{"formula": "orthorhombic ZnV3O7", "sg": "Pnma, No. 62", "xc": "r²SCAN+U", "width of the fully spin-polarized energy window below the VBM [eV]": 1.88, "opposite-spin conduction band edge above the CBM [eV]": 0.58}
{"formula": "triclinic C18H18CuN8O16", "sg": "P-1, No. 2", "xc": "r²SCAN+rVV10", "width of the fully spin-polarized energy window below the VBM [eV]": 0.21, "opposite-spin conduction band edge above the CBM [eV]": 0.30}
{"formula": "monoclinic Na2LiCrF6", "sg": "P2_1/c, No. 14", "xc": "r²SCAN+U", "width of the fully spin-polarized energy window below the VBM [eV]": 2.38, "opposite-spin conduction band edge above the CBM [eV]": 0.77}
{"formula": "monoclinic Ag2CoV2S6", "sg": "C2/m, No. 12", "xc": "r²SCAN", "width of the fully spin-polarized energy window below the VBM [eV]": 0.02, "opposite-spin conduction band edge above the CBM [eV]": 0.52}
{"formula": "orthorhombic In2CrPuO8", "sg": "Cmmm, No. 65", "xc": "r²SCAN+U", "width of the fully spin-polarized energy window below the VBM [eV]": 0.92, "opposite-spin conduction band edge above the CBM [eV]": 1.25}
{"formula": "orthorhombic vanadium dioxide", "sg": "Pbca, No. 61", "xc": "r²SCAN+U", "width of the fully spin-polarized energy window below the VBM [eV]": 1.74, "opposite-spin conduction band edge above the CBM [eV]": 0.96}
{"formula": "MnF3", "sg": "P4/m", "xc": "r²SCAN+U", "width of the fully spin-polarized energy window below the VBM [eV]": 2.38, "opposite-spin conduction band edge above the CBM [eV]": 3.06}
{"formula": "trigonal NaCaUCl6", "sg": "P-31c, No. 163", "xc": "r²SCAN+U", "width of the fully spin-polarized energy window below the VBM [eV]": 3.07, "opposite-spin conduction band edge above the CBM [eV]": 0.44}
{"formula": "elpasolite-type (NH4)2NaCrF6", "xc": "r²SCAN+U", "width of the fully spin-polarized energy window below the VBM [eV]": 2.23, "opposite-spin conduction band edge above the CBM [eV]": 0.81}
{"formula": "KHgPdF6", "sg": "C2", "xc": "r²SCAN", "width of the fully spin-polarized energy window below the VBM [eV]": 0.93, "opposite-spin conduction band edge above the CBM [eV]": 0.32}
{"formula": "orthorhombic Cs3TiF8", "sg": "Cmcm, No. 63", "xc": "r²SCAN", "width of the fully spin-polarized energy window below the VBM [eV]": 0.27, "opposite-spin conduction band edge above the CBM [eV]": 2.55}
{"formula": "monoclinic InUCl4", "sg": "C2/c, No. 15", "xc": "r²SCAN+U", "width of the fully spin-polarized energy window below the VBM [eV]": 1.58, "opposite-spin conduction band edge above the CBM [eV]": 0.21}
{"formula": "monoclinic YAu2(SO4)4", "sg": "C2/m, No. 12", "xc": "r²SCAN", "width of the fully spin-polarized energy window below the VBM [eV]": 1.52, "opposite-spin conduction band edge above the CBM [eV]": 0.00}
{"formula": "monoclinic Ag2PuBr6", "sg": "P2_1/c, No. 14", "xc": "r²SCAN+rVV10", "width of the fully spin-polarized energy window below the VBM [eV]": 0.12, "opposite-spin conduction band edge above the CBM [eV]": 1.40}
{"formula": "triclinic In2USnCl8", "sg": "P-1, No. 2", "xc": "r²SCAN+rVV10", "width of the fully spin-polarized energy window below the VBM [eV]": 0.29, "opposite-spin conduction band edge above the CBM [eV]": 0.74}
{"formula": "MgCr2HfS6", "sg": "R3", "xc": "r²SCAN", "width of the fully spin-polarized energy window below the VBM [eV]": 0.09, "opposite-spin conduction band edge above the CBM [eV]": 0.70}